Calculated properties

| formula | symmetry | system | theory | remark | result |
|---|---|---|---|---|---|
| PdTe4Zr | P-3m1, #164 | neutral antisite Te on the Zr sublattice (Te_{Zr}), 24-atom cell, from the pure elements | PET-OMat-S (machine-learned potential) | doubtful: it includes the strain energy of another functional's geometry | E_form 3.53 eV |
| AgBa5(101) surface | P4/mmm, #123 | 8.1 Å film | HSE06 | doubtful: it includes the strain energy of another functional's geometry | surface energy σ 0.38 J m⁻² |
| Ga2InP2Sb | Cm, #8 | neutral antisite Sb on the In sublattice (Sb_{In}), 36-atom cell, from the pure elements | r2SCAN | - | E_form 2.18 eV |
| SrLa2InN | P4/mmm | neutral Sr vacancy, 30-atom cell | r2SCAN | - | average outward movement of the atoms coordinating the defect site 0.089 Å; largest host-atom relaxation distance 0.565 Å |